First-principles data

When a neutral vacancy on the Ni sublattice (V$_{Ni}$) (site 4 of 4) in Ni$_5$Pt$_3$Si$_8$ (Cm) (32 atoms per supercell) is calculated with LDA, the near-Fermi-level density of states (DOS, window half-width ≈ 0.4 eV) is 0.301 states/eV per atom.